Relaxed structures from a DFT study of interstitial Ge at the perfect screw dislocation in Si (Fd-3m)

They can include metastable forms and reference structures, such as a clean host or a free molecule. Learned potentials proposed many of the starting structures, and made any amorphous part.

The defect in the dipole's cell (GeSi576), relaxed in r2SCAN:
577
Lattice="20.3435 -18.8596 1.9249 19.8426 18.8596 -1.9245 0 0 15.3992" pbc="T T T"
Si 28.889 9.818 -0.956
Si 13.286 8.96 -0.698
Si 26.65 9.093 -0.725
Si 13.281 6.605 -0.628
Si 15.505 9.768 -0.555
Si 24.41 13.013 -0.577
Si 17.762 5.875 -0.459
Si 24.429 5.936 -0.519
Si 19.972 9.04 -0.492
Si 22.193 9.847 -0.533
Si 15.505 12.125 -0.527
Si 22.188 12.205 -0.484
Si 19.979 6.684 -0.447
Si 17.724 12.93 -0.446
Si 22.23 2.769 -0.284
Si 17.79 3.521 -0.316
Si 17.714 15.285 -0.312
Si 19.922 16.103 -0.29
Si 13.571 -0.455 0.05
Si 26.649 -0.386 0.049
Si 15.736 0.361 -0.026
Si 22.239 0.417 -0.018
Si 39.086 0.388 -0.001
Si 19.861 18.455 -0.047
Si 5.597 0.44 0.079
Si 28.759 0.547 0.319
Si 24.636 -3.513 0.402
Si 13.505 -2.814 0.36
Si 5.486 2.783 0.357
Si 34.534 3.474 0.387
Si 26.858 -2.712 0.542
Si 32.316 2.653 0.514
Si 11.32 -3.703 0.644
Si 7.718 3.504 0.608
Si 11.308 -6.022 0.718
Si 7.711 5.878 0.704
Si 29.151 -6.687 0.842
Si 30.013 6.674 0.843
Si 30.021 9.032 0.919
Si 9.055 -6.684 1.043
Si 9.928 9.006 0.972
Si 9.926 6.644 1.051
Si 31.384 -5.961 1.17
Si 31.395 -3.611 1.238
Si 27.754 3.687 1.235
Si 27.761 6.009 1.17
Si 12.168 9.737 1.191
Si 25.537 9.871 1.241
Si 14.41 5.84 1.345
Si 25.541 12.229 1.302
Si 6.763 -2.665 1.378
Si 12.205 2.674 1.352
Si 16.632 6.643 1.441
Si 23.315 6.716 1.413
Si 16.626 9 1.39
Si 23.314 9.073 1.377
Si 18.846 9.805 1.434
Si 14.387 12.899 1.391
Si 4.544 -3.485 1.499
Si 33.607 -2.817 1.52
Si 25.569 2.795 1.538
Si 14.426 3.482 1.494
Si 21.098 5.908 1.488
Si 18.838 12.16 1.476
Si 21.056 12.967 1.466
Si 10.287 -0.551 1.603
Si 18.911 2.735 1.646
Si 21.12 3.553 1.625
Si 21.03 15.321 1.609
Si 33.581 -0.466 1.809
Si 23.335 -0.382 1.939
Si 2.205 0.416 1.905
Si 12.407 0.351 1.885
Si 18.969 0.386 1.926
Si 25.502 0.436 1.883
Si 35.774 0.358 1.904
Si 16.769 -0.435 1.966
Si 6.675 -0.341 2.027
Si 19.167 -16.121 2.175
Si 21.375 -15.305 2.199
Si 21.276 -3.542 2.214
Si 16.83 -2.788 2.189
Si 21.351 -12.951 2.331
Si 19.089 -6.702 2.34
Si 14.618 -3.592 2.291
Si 23.487 -2.727 2.263
Si 35.675 2.702 2.255
Si 4.363 3.573 2.284
Si 16.885 -12.219 2.371
Si 23.569 -12.15 2.407
Si 16.877 -9.862 2.423
Si 23.567 -9.792 2.441
Si 19.098 -9.058 2.381
Si 14.632 -5.946 2.421
Si 21.307 -5.896 2.351
Si 14.662 -13.024 2.462
Si 25.792 -6.634 2.515
Si 10.156 -2.774 2.511
Si 31.162 3.494 2.547
Si 12.414 -9.091 2.621
Si 25.787 -8.989 2.578
Si 12.417 -6.743 2.63
Si 28.044 -3.505 2.574
Si 28.03 -5.872 2.701
Si 8.813 2.864 2.656
Si 31.155 5.858 2.692
Si 28.798 0.574 2.8
Si 8.71 0.558 2.932
Si 28.892 9.834 2.898
Si 7.935 -5.863 3.035
Si 11.059 5.843 3.045
Si 32.521 -6.778 3.105
Si 30.283 -2.835 3.139
Si 28.917 2.881 3.074
Si 26.65 6.743 3.142
Si 26.657 9.093 3.137
Si 7.948 -3.496 3.154
Si 11.061 3.477 3.185
Si 13.286 6.623 3.232
Si 13.282 8.982 3.166
Si 24.436 5.938 3.331
Si 15.505 9.774 3.3
Si 22.19 9.84 3.318
Si 15.498 12.131 3.332
Si 24.408 13.003 3.269
Si 34.72 -3.606 3.444
Si 17.755 5.868 3.392
Si 19.974 6.678 3.403
Si 19.969 9.034 3.358
Si 22.186 12.197 3.365
Si 17.716 12.937 3.41
Si 3.396 -2.719 3.485
Si 15.564 2.695 3.478
Si 17.779 3.512 3.532
Si 24.453 3.583 3.457
Si 17.689 15.293 3.545
Si 36.931 -2.793 3.55
Si 22.244 2.77 3.568
Si 19.902 16.105 3.567
Si 26.783 -0.336 3.75
Si 3.241 -0.379 3.824
Si 36.907 -0.439 3.789
Si 15.602 0.354 3.839
Si 22.291 0.421 3.847
Si 32.572 0.365 3.798
Si 39.103 0.382 3.839
Si 19.833 18.455 3.84
Si 30.474 -0.602 3.912
Si 13.378 -0.462 3.936
Si 20.101 -0.403 3.87
Si 5.407 0.434 3.901
Si 22.497 -16.095 4.1
Si 18.044 -15.342 4.134
Si 17.951 -3.571 4.129
Si 20.161 -2.756 4.109
Si 24.643 -3.488 4.243
Si 13.491 -2.806 4.21
Si 5.473 2.792 4.21
Si 34.538 3.489 4.24
Si 18.014 -12.987 4.274
Si 24.688 -12.934 4.335
Si 20.232 -12.179 4.266
Si 20.224 -9.822 4.308
Si 15.757 -6.727 4.333
Si 22.441 -6.659 4.3
Si 17.975 -5.925 4.259
Si 13.543 -12.239 4.432
Si 15.76 -9.083 4.364
Si 22.446 -9.018 4.351
Si 24.664 -5.852 4.396
Si 26.865 -2.67 4.358
Si 32.321 2.681 4.362
Si 26.911 -12.154 4.507
Si 13.541 -9.886 4.5
Si 26.911 -9.8 4.519
Si 11.26 -3.526 4.459
Si 7.658 3.682 4.495
Si 11.267 -5.9 4.554
Si 7.669 6 4.57
Si 29.147 -6.692 4.693
Si 30.02 6.667 4.681
Si 29.14 -9.05 4.765
Si 9.928 9.021 4.823
Si 30.021 9.026 4.762
Si 9.051 -6.664 4.901
Si 9.922 6.663 4.896
Si 31.403 -6.037 5.003
Si 27.791 5.935 5.015
Si 31.409 -3.719 5.057
Si 27.795 3.581 5.077
Si 12.16 9.766 5.062
Si 25.531 9.872 5.091
Si 6.775 -2.697 5.2
Si 12.214 2.644 5.229
Si 14.41 5.824 5.195
Si 16.627 8.997 5.24
Si 23.313 9.067 5.227
Si 25.532 12.226 5.156
Si 4.553 -3.501 5.34
Si 14.434 3.463 5.349
Si 21.097 5.906 5.336
Si 16.63 6.638 5.293
Si 23.315 6.71 5.262
Si 18.848 9.804 5.283
Si 18.843 12.161 5.322
Si 14.376 12.911 5.25
Si 21.063 12.971 5.314
Si 33.593 -2.822 5.364
Si 25.585 2.8 5.383
Si 8.691 0.529 5.453
Si 18.909 2.735 5.49
Si 21.12 3.552 5.47
Si 21.042 15.327 5.45
Si 33.674 -0.462 5.668
Si 6.573 -0.373 5.733
Si 18.975 0.384 5.744
Si 25.689 0.456 5.681
Si 16.784 -0.437 5.764
Si 23.464 -0.368 5.778
Si 2.197 0.412 5.811
Si 35.837 0.355 5.761
Si 12.299 0.32 5.88
Si 19.17 -16.127 6.024
Si 21.38 -15.315 6.047
Si 16.828 -2.787 6.03
Si 14.617 -3.595 6.137
Si 21.293 -3.529 6.064
Si 23.509 -2.714 6.113
Si 35.676 2.695 6.102
Si 4.357 3.571 6.141
Si 21.355 -12.959 6.181
Si 16.889 -12.21 6.223
Si 19.103 -9.05 6.233
Si 19.097 -6.694 6.193
Si 21.318 -5.886 6.203
Si 14.669 -13.013 6.319
Si 23.574 -12.157 6.258
Si 16.882 -9.854 6.275
Si 23.566 -9.801 6.29
Si 14.634 -5.949 6.261
Si 30.412 -0.618 6.313
Si 12.41 -9.085 6.442
Si 25.793 -9.02 6.422
Si 12.41 -6.729 6.431
Si 25.787 -6.657 6.359
Si 28.005 -3.508 6.394
Si 8.822 2.751 6.362
Si 31.157 3.507 6.401
Si 28.01 -5.874 6.548
Si 10.165 -2.885 6.506
Si 31.146 5.869 6.543
Si 28.891 9.815 6.745
Si 10.266 -0.58 6.784
Si 7.918 -5.863 6.894
Si 30.242 -2.873 6.88
Si 11.042 5.841 6.886
Si 32.501 -6.741 6.993
Si 7.918 -3.498 7.034
Si 28.925 2.865 6.987
Si 11.03 3.474 7.006
Si 26.653 6.726 6.967
Si 13.285 8.958 7.005
Si 26.657 9.075 6.972
Si 13.28 6.604 7.073
Si 15.503 9.771 7.147
Si 24.413 13.011 7.125
Si 17.764 5.873 7.242
Si 24.439 5.927 7.176
Si 19.974 9.038 7.209
Si 22.195 9.844 7.168
Si 15.501 12.13 7.177
Si 22.19 12.202 7.217
Si 34.689 -3.594 7.305
Si 3.416 -2.719 7.325
Si 15.583 2.7 7.335
Si 24.454 3.571 7.307
Si 19.981 6.682 7.254
Si 17.721 12.932 7.254
Si 36.904 -2.788 7.414
Si 22.242 2.766 7.41
Si 17.792 3.52 7.384
Si 17.703 15.287 7.381
Si 19.913 16.104 7.405
Si 32.343 0.304 7.498
Si 28.861 0.581 7.463
Si 3.374 -0.376 7.682
Si 20.092 -0.404 7.699
Si 26.71 -0.376 7.729
Si 36.851 -0.439 7.691
Si 15.735 0.359 7.675
Si 22.303 0.415 7.66
Si 39.047 0.381 7.715
Si 19.848 18.455 7.654
Si 13.57 -0.456 7.75
Si 5.599 0.44 7.782
Si 22.488 -16.094 7.962
Si 18.042 -15.342 7.982
Si 17.948 -3.565 7.976
Si 20.161 -2.754 7.955
Si 18.013 -12.988 8.123
Si 20.231 -12.181 8.113
Si 17.969 -5.921 8.107
Si 24.642 -3.505 8.092
Si 13.505 -2.814 8.061
Si 5.487 2.784 8.058
Si 34.509 3.457 8.08
Si 24.689 -12.934 8.195
Si 20.224 -9.826 8.157
Si 15.756 -9.08 8.214
Si 22.445 -9.022 8.2
Si 15.75 -6.723 8.184
Si 22.441 -6.665 8.152
Si 24.664 -5.866 8.245
Si 26.869 -2.704 8.233
Si 32.285 2.626 8.19
Si 13.534 -12.221 8.282
Si 13.529 -9.86 8.346
Si 11.32 -3.704 8.345
Si 7.719 3.506 8.308
Si 26.904 -12.134 8.406
Si 26.906 -9.784 8.397
Si 11.308 -6.023 8.418
Si 7.711 5.88 8.403
Si 29.135 -6.678 8.546
Si 30.017 6.663 8.543
Si 29.14 -9.04 8.618
Si 30.021 9.024 8.62
Si 9.056 -6.686 8.744
Si 9.926 6.648 8.75
Si 9.926 9.011 8.669
Si 31.356 -5.919 8.869
Si 31.321 -3.551 8.939
Si 27.757 3.644 8.935
Si 27.771 5.977 8.87
Si 12.162 9.753 8.884
Si 25.544 9.855 8.94
Si 14.411 5.838 9.044
Si 25.545 12.217 9.001
Si 6.766 -2.666 9.078
Si 12.205 2.674 9.05
Si 16.632 6.643 9.14
Si 23.322 6.707 9.111
Si 16.627 8.999 9.087
Si 23.318 9.065 9.076
Si 18.847 9.804 9.132
Si 14.377 12.915 9.088
Si 4.547 -3.487 9.199
Si 33.549 -2.814 9.235
Si 25.568 2.79 9.241
Si 14.426 3.481 9.193
Si 21.103 5.903 9.186
Si 18.84 12.16 9.172
Si 21.058 12.967 9.163
Si 10.287 -0.552 9.304
Si 18.916 2.733 9.342
Si 21.127 3.547 9.321
Si 21.032 15.321 9.301
Si 29.212 -0.662 9.385
Si 33.387 -0.469 9.5
Si 23.385 -0.378 9.632
Si 35.642 0.346 9.61
Si 2.196 0.416 9.605
Si 12.406 0.351 9.584
Si 18.986 0.383 9.611
Si 25.571 0.44 9.595
Si 16.781 -0.435 9.658
Si 6.68 -0.341 9.727
Si 19.154 -16.126 9.88
Si 21.366 -15.309 9.901
Si 21.286 -3.539 9.914
Si 16.833 -2.788 9.888
Si 21.346 -12.954 10.032
Si 19.09 -6.702 10.039
Si 14.62 -3.592 9.991
Si 23.5 -2.726 9.962
Si 35.639 2.693 9.958
Si 4.361 3.573 9.984
Si 16.876 -12.227 10.071
Si 23.565 -12.151 10.108
Si 16.873 -9.867 10.122
Si 23.566 -9.793 10.141
Si 19.096 -9.06 10.081
Si 14.632 -5.947 10.12
Si 21.31 -5.895 10.052
Si 14.65 -13.035 10.16
Si 25.791 -6.629 10.219
Si 10.156 -2.775 10.212
Si 12.414 -9.094 10.321
Si 25.785 -8.985 10.278
Si 12.417 -6.745 10.33
Si 28.021 -3.49 10.255
Si 31.154 3.463 10.256
Si 28.028 -5.865 10.42
Si 8.815 2.865 10.355
Si 31.145 5.834 10.395
Si 8.713 0.559 10.632
Si 28.893 9.825 10.599
Si 7.935 -5.868 10.736
Si 11.06 5.845 10.742
Si 32.509 -6.757 10.792
Si 30.173 -2.556 10.762
Si 28.897 2.912 10.822
Si 26.661 9.073 10.839
Si 7.948 -3.499 10.854
Si 11.063 3.479 10.883
Si 13.286 6.627 10.927
Si 26.66 6.715 10.85
Si 13.281 8.986 10.856
Si 24.438 5.93 11.033
Si 15.505 9.778 10.995
Si 22.191 9.838 11.014
Si 15.5 12.135 11.022
Si 24.408 13.001 10.964
Si 34.717 -3.586 11.14
Si 17.757 5.867 11.088
Si 19.976 6.676 11.1
Si 19.971 9.032 11.055
Si 22.187 12.195 11.062
Si 17.719 12.938 11.102
Si 36.929 -2.787 11.244
Si 3.397 -2.719 11.18
Si 28.658 0.649 11.183
Si 15.565 2.694 11.175
Si 17.781 3.51 11.228
Si 24.453 3.574 11.166
Si 17.701 15.294 11.232
Si 22.243 2.765 11.268
Si 19.911 16.107 11.258
Si 3.246 -0.378 11.516
Si 36.857 -0.433 11.473
Si 15.606 0.352 11.532
Si 22.296 0.414 11.534
Si 39.07 0.383 11.527
Si 19.838 18.457 11.516
Si 13.381 -0.463 11.632
Si 20.105 -0.406 11.559
Si 26.622 -0.369 11.601
Si 5.41 0.435 11.596
Si 32.446 0.36 11.59
Si 22.494 -16.095 11.799
Si 18.019 -15.354 11.834
Si 17.952 -3.573 11.827
Si 20.163 -2.758 11.808
Si 13.491 -2.807 11.909
Si 5.475 2.793 11.908
Si 34.518 3.486 11.949
Si 18.001 -12.996 11.974
Si 24.688 -12.934 12.035
Si 20.222 -12.187 11.966
Si 20.217 -9.829 12.008
Si 15.754 -6.731 12.032
Si 22.434 -6.667 12.003
Si 17.973 -5.928 11.957
Si 24.634 -3.502 11.954
Si 13.533 -12.251 12.133
Si 15.755 -9.089 12.063
Si 22.44 -9.025 12.051
Si 24.656 -5.862 12.101
Si 26.859 -2.702 12.082
Si 32.297 2.682 12.097
Si 26.911 -12.153 12.206
Si 13.536 -9.896 12.199
Si 26.913 -9.798 12.219
Si 11.259 -3.529 12.158
Si 30.359 -0.483 12.196
Si 7.66 3.683 12.194
Si 11.266 -5.904 12.254
Si 7.672 6.001 12.268
Si 29.153 -6.695 12.395
Si 30.013 6.649 12.391
Si 29.144 -9.051 12.467
Si 9.933 9.018 12.52
Si 30.019 9.013 12.464
Si 9.051 -6.671 12.601
Si 9.925 6.661 12.595
Si 31.398 -6.018 12.688
Ge 31.422 -3.639 12.695
Si 27.786 3.567 12.848
Si 27.782 5.925 12.753
Si 12.164 9.769 12.753
Si 25.53 9.873 12.786
Si 6.774 -2.697 12.898
Si 12.215 2.645 12.928
Si 14.41 5.826 12.892
Si 16.627 8.997 12.935
Si 23.312 9.068 12.926
Si 25.53 12.226 12.852
Si 14.387 12.911 12.942
Si 4.552 -3.502 13.036
Si 14.434 3.465 13.046
Si 21.096 5.906 13.035
Si 16.631 6.638 12.989
Si 23.313 6.711 12.96
Si 18.849 9.804 12.979
Si 18.844 12.162 13.018
Si 21.063 12.972 13.011
Si 33.643 -2.791 13.083
Si 25.566 2.787 13.102
Si 21.042 15.328 13.147
Si 8.693 0.529 13.152
Si 18.906 2.734 13.188
Si 21.116 3.551 13.169
Si 6.573 -0.373 13.431
Si 33.672 -0.438 13.395
Si 18.971 0.383 13.434
Si 16.781 -0.438 13.459
Si 23.376 -0.379 13.514
Si 2.2 0.415 13.497
Si 25.561 0.444 13.485
Si 35.837 0.368 13.468
Si 12.302 0.32 13.578
Si 19.161 -16.127 13.72
Si 21.374 -15.317 13.744
Si 16.825 -2.788 13.728
Si 14.615 -3.598 13.835
Si 21.282 -3.539 13.769
Si 23.494 -2.724 13.823
Si 35.682 2.707 13.803
Si 4.359 3.571 13.838
Si 21.352 -12.961 13.878
Si 16.881 -12.215 13.924
Si 19.097 -9.055 13.933
Si 19.089 -6.7 13.893
Si 21.308 -5.894 13.904
Si 14.66 -13.018 14.023
Si 23.572 -12.159 13.957
Si 16.876 -9.859 13.975
Si 23.565 -9.803 13.99
Si 14.631 -5.952 13.96
Si 12.406 -9.093 14.143
Si 25.793 -9.023 14.122
Si 12.408 -6.735 14.131
Si 25.789 -6.661 14.062
Si 28.016 -3.522 14.119
Si 8.823 2.751 14.061
Si 31.122 3.474 14.135
Si 10.165 -2.885 14.204
Si 28.018 -5.885 14.251
Si 31.133 5.845 14.255
Si 10.268 -0.58 14.481
Si 7.918 -5.863 14.593
Si 30.269 -2.932 14.646
Si 30.423 -0.625 14.598
Si 11.044 5.84 14.586
Si 32.51 -6.737 14.673
Si 7.917 -3.498 14.732
Si 11.031 3.473 14.705
Si 26.639 6.751 14.674
Si 28.909 2.755 14.76
Si 34.74 -3.594 14.999
Si 3.416 -2.719 15.022
Si 15.581 2.702 15.034
Si 24.441 3.581 15.014
Si 36.944 -2.787 15.11
Si 32.463 0.323 15.32
Si 3.373 -0.376 15.374
Si 20.048 -0.406 15.41
Si 36.907 -0.436 15.365
Si 22.49 -16.092 15.657
Si 18.047 -15.336 15.681
Si 17.939 -3.57 15.676
Si 20.149 -2.758 15.657
Si 18.016 -12.984 15.821
Si 20.233 -12.18 15.811
Si 17.963 -5.926 15.808
Si 24.69 -12.933 15.893
Si 20.223 -9.826 15.855
Si 15.75 -9.086 15.915
Si 22.444 -9.023 15.899
Si 15.744 -6.729 15.884
Si 22.436 -6.668 15.851
Si 24.659 -5.871 15.944
Si 13.523 -12.234 15.987
Si 13.522 -9.869 16.048
Si 26.906 -12.135 16.104
Si 26.91 -9.786 16.097
Si 29.147 -9.048 16.318
